Computed values

Hf<sub>3</sub>ZrTi<sub>2</sub>N<sub>6</sub> (Pm), S<sub>N</sub> defect (site 6 of 6), site fraction 1/12 | DFT (PBE) | N(E) within ~0.4 eV of E<sub>F</sub>: 0.371 states/eV per atom
VTa3Si4 (Pmm2), W substituting for Ta (site 2 of 3), 8.33% W | DFT (PBE) | N(E) within ~0.4 eV of E<sub>F</sub>: 0.447 states/eV per atom
TiV<sub>3</sub>Al<sub>2</sub>C<sub>2</sub> (P3m1), Al<sub>V</sub><sup>0</sup> defect (site 1 of 3), simulation box of 32 atoms | revPBE | N(E) within ~0.4 eV of E<sub>F</sub>: 0.487 states/eV per atom
CaBe2Ge2 (P4/nmm), neutral Be-on-Ge antisite (4-fold site), 30-atom cell | optB88-vdW | N(E) within ~0.4 eV of E<sub>F</sub>: 0.185 states/eV per atom
Cd3SnTe4 (P4/mmm), Sb substituting for Sn, 1 in 4 | DFT (PBE) (remark: doubtful) | N(E) within ~0.4 eV of E<sub>F</sub>: 0.216 states/eV per atom
InGaNAs (R3m), O<sub>N</sub> defect, site fraction 1/7 | DFT (PBE) | N(E) within ~0.4 eV of E<sub>F</sub>: 0.100 states/eV per atom
PdCu4Al4Sn (Cm), neutral Sn interstitial, 30-atom cell | DFT (PBE) | N(E) within ~0.4 eV of E<sub>F</sub>: 0.274 states/eV per atom
TiSe<sub>2</sub>, Sb<sub>Ti</sub> defect in a sheet, +3% in-plane biaxial strain, 25% Sb doping | GFN1-xTB (tight binding) | N(E) within ~0.4 eV of E<sub>F</sub>: 0.863 states/eV per atom
Co<sub>2</sub>CuS<sub>4</sub> (Fd-3m) | TPSS | N(E) within ~0.4 eV of E<sub>F</sub>: 0.488 states/eV per atom
Ag<sub>6</sub>AlSn (Pmm2), v<sub>Sn</sub><sup>0</sup> defect, simulation box of 32 atoms | DFT (PBE) | N(E) within ~0.4 eV of E<sub>F</sub>: 0.323 states/eV per atom
ordered Sn<sub>0.5</sub>Ge<sub>0.5</sub> (R-3m) | DFT-LDA | N(E) within ~0.4 eV of E<sub>F</sub>: 0.197 states/eV per atom
SnSi<sub>3</sub>CGe<sub>3</sub> (Pmm2), Bi<sub>Sn</sub> defect, site fraction 1/4 | DFT-LDA | N(E) within ~0.4 eV of E<sub>F</sub>: 0.162 states/eV per atom